GaAs in P63mc, on the lattice of GaP by DFT-PBEsol (remark: doubtful) -> relative permittivity ε_r (electronic contribution, averaged over directions) 11.48; vs experimental value: unstrained GaAs (F-43m): electronic permittivity 10.89 (listed as refractive index squared)
rock-salt CsCl in Fm-3m, +1% uniaxial strain along [111] by DFT-PBE -> relative permittivity ε_r (electronic contribution, averaged over directions) 2.364, direction-averaged n(0) 1.537, birefringence Δn (n_e − n_o) 0.003; vs experimental value: unstrained CsCl (Fm-3m): refractive index 1.534 (at 589 nm, 6-coordinate polymorph); unstrained CsCl (Pm-3m): electronic permittivity 2.62 (optical frequencies)
HgZn3S4 in P3m1, +1.5% biaxial strain in the (0001) plane, other dimensions held by DFT-PBE (remark: doubtful) -> relative permittivity ε_r (electronic contribution, averaged over directions) 7.014, direction-averaged n(0) 2.648
ordered Ge₀.₅Si₀.₅O₂ in C222₁ by PBE+D3 -> relative permittivity ε_r (electronic contribution, averaged over directions) 2.564, direction-averaged n(0) 1.601